Simulation summary

Within rev-vdW-DF2, the band of the antisymmetric Si-N stretch of NH bonded to two Si (one mode per cell) at the reacting site after the step N-H* + HfBr4 → N-HfBr3* + HBr on β-Si₃N₄(0001) functionalized with NH₂ at 6.0/nm² and NH at 6.0/nm² (1.5 nm² supercell) (remark: such values missed their lab check in r2SCAN+rVV10; the product may have lower forms) is found to have a harmonic normal-mode frequency of 947 1/cm.

The band of the Zr-O stretch of OH bonded to Zr (mixed with the bend of OH bonded to Zr; 2 modes per cell) at the reacting site before the step Zr-O-H* + HfCl4 → Zr-O-HfCl3* + HCl (earlier: ZrCl4 binds at O-H and loses Cl as HCl, then H2O replaces the grafted group's Cl with OH, releasing HCl (three times)) on OH-terminated α-cristobalite SiO₂(101) with 4.9 single Si-OH groups per nm² (1.6 nm² supercell) was studied in r²SCAN+rVV10 (remark: such values missed their lab check in r2SCAN+rVV10; less sure, as it couples to atoms that were held), where its intensity-weighted centroid of the harmonic frequencies equals 548 1/cm and its harmonic freq. (deuterated, H → D) equals 521 1/cm.

Within r²SCAN+rVV10, the band of the Si-Cl stretch of Cl bonded to Si (one mode per cell) at the reacting site before the step Cl* + H* → HCl(g) (at neighbouring atoms of two dimers in one row (Si-Cl and C-H)) on otherwise bare Si(001)-2×1 (2.4 nm² supercell) is found to have a harmonic normal-mode frequency of 503 1/cm and a harmonic freq. (deuterated, H → D) of 503 1/cm.

Si at the Ga position next to a Ga monovacancy (Si_Ga–V_Ga) in alpha-gallium(III) nitride (charge 0, C1 symmetry, local vibrational mode: the highest of 7, mainly a stretch of N-Si) was studied in PBEsol at r²SCAN's lattice (remark: the ground state's spin is unsure), where its mode frequency (harmonic) equals 909 1/cm.

Within PBEsol, the band of the rock of CH3 bonded to N (mixed with the antisymmetric deformation of CH3 bonded to N; the highest in wavenumber of 3 such; 3 modes per cell) at the reacting site after the step O-H* + Hf(NMe2)4 → O-Hf(NMe2)3* + HNMe2 on Si₀.₅Ge₀.₅(100), dimers OH-terminated on Si and H-terminated on Ge, alternating sides along the row (1.2 nm² supercell) (remark: one random arrangement of the alloy; the product may have lower forms) is found to have an intensity-weighted centroid of the harmonic frequencies of 1235 1/cm.

Within r²SCAN+rVV10, the band of the umbrella of CH3 bonded to Mo and Si (mixed with the antisymmetric deformation of CH3 bonded to Mo and Si; 2 modes per cell) at the reacting site before the step F* + SiMe3* → SiMe3F (earlier: SiMe3F dissociates at its bond to F) on clean (110) surface of molybdenum (1.1 nm² supercell) (remark: such values missed their lab check in r2SCAN+rVV10) is found to have an intensity-weighted centroid of the harmonic frequencies of 1340 1/cm and a harmonic freq. (deuterated, H → D) of 1005 1/cm.

Within r²SCAN+rVV10, a gain peak (mostly the C-O stretch of O bonded to C and Ru; the higher in wavenumber of 2 such) in the infrared difference spectrum (after less before, reacting groups only, field normal to the surface, 20 cm-1 line width) of the step W(CO)6 → W(CO)5* + CO* on clean (0001) surface of ruthenium (1.0 nm² supercell) (remark: such values missed their lab check in r2SCAN+rVV10; the product may have lower forms) is found to have a harmonic normal-mode frequency of 1564 1/cm.

C at the O position (C_O) in ferroelectric orthorhombic hafnium dioxide (charge +2, at a 4-fold site of O, C1 symmetry, local vibrational mode: the 2nd highest of 2, an asymmetric O-C-Hf stretch) was studied in PBEsol at r²SCAN's lattice (remark: its lab check passed, but had no case like this; may lie within the host's longitudinal optical band), where its mode frequency (harmonic) equals 834 1/cm.

The band of the antisymmetric Cu-O stretch of O bonded to three Cu (2 modes per cell) at the reacting site after the step RuO4 → RuO3* + O* on bare Cu(111) (0.9 nm² cell) was studied in PBEsol (remark: such values missed their lab check in r2SCAN+rVV10; the product may have lower forms), where its intensity-weighted centroid of the harmonic frequencies equals 425 1/cm.

The band of the bend of OH bonded to Ga and In (the lower in wavenumber of 2 such; one mode per cell) at the reacting site after the step O-H* + O-Si(SiCl3)Cl2* → (O)2Si(SiCl3)Cl* + HCl (earlier: Si2Cl6 binds at O-H and loses Cl as HCl; SiCl3 = trichlorosilyl) on amorphous InGaZnO4 with 6.9 OH per nm² (1.2 nm² cell) was studied in rev-vdW-DF2 (remark: such values missed their lab check in r2SCAN+rVV10; one small patch, and a learned potential made the glass; the product may have lower forms; less sure, as it couples to atoms that were held), where its harmonic normal-mode frequency equals 473 1/cm.

Within r²SCAN, Si on C's site next to Ti on Si's site in 4H-SiC [P63mc] (4H polytype, charge +3, Cs symmetry, local vibrational mode: the 4th highest of 6, mostly of atoms other than the defect's Si, in a phonon gap) (remark: its lab check passed, but had no case like this; the ground state's spin is unsure) is found to have a mode frequency (harmonic) of 681 1/cm.

O at the S position next to Ti at the Mo position (O_S–Ti_Mo) in 2H-molybdenum(IV) sulfide (2H polytype, at the measured lattice, charge -2, Cs symmetry, local vibrational mode: the 3rd highest of 3, mostly of atoms other than the defect's O, in a phonon gap) was studied in PBEsol (remark: its lab check passed, but had no case like this), where its mode frequency (harmonic) equals 255 1/cm.

The band of the symmetric As-H stretch of AsH2 bonded to Si (one mode per cell) at the reacting site after the step AsH3(g) → AsH2* + H* (at the two atoms of one dimer (bare Si and bare Si)) on clean Si0.75Ge0.25(001)-2×1 (2.4 nm² cell) was studied in r²SCAN+rVV10 (remark: the product may have lower forms), where its harmonic normal-mode frequency equals 2129 1/cm, its Morse estimate of the anharmonic vibrational wave number equals 2047 1/cm and its harmonic freq. (deuterated, H → D) equals 1515 1/cm.

Ga at the Hf position next to Si at the Hf position (Ga_Hf–Si_Hf) in ordered Hf₀.₅Zr₀.₅O₂ [Pc] (polar orthorhombic phase, Hf and Zr in alternate (001) planes, charge -1, C1 symmetry, local vibrational mode: the highest of 3, mainly a stretch of O-Si) was studied in PBEsol at r²SCAN's lattice (remark: its lab check passed, but had no case like this), where its mode frequency (harmonic) equals 876 1/cm.

Within PBEsol, the band of the C-H stretch of CH3 bonded to O (the highest in wavenumber of 3 such; one mode per cell) at the reacting site before the step OMe* + H* → MeOH (earlier: MeOH dissociates at a bond to H) on clean (111) surface of iridium (1.0 nm² supercell) (remark: such values missed their lab check in r2SCAN+rVV10) is found to have a harmonic normal-mode frequency of 2946 1/cm.

Within HSE06 at r²SCAN's lattice, Mo at the In position next to N at the O position (Mo_In–N_O) in bixbyite indium sesquioxide [Ia3̄] (charge +1, C1 symmetry, local vibrational mode: the highest of 2, mainly a stretch of Mo-N) (remark: its lab check passed, but had no case like this) is found to have a mode frequency (harmonic) of 912 1/cm.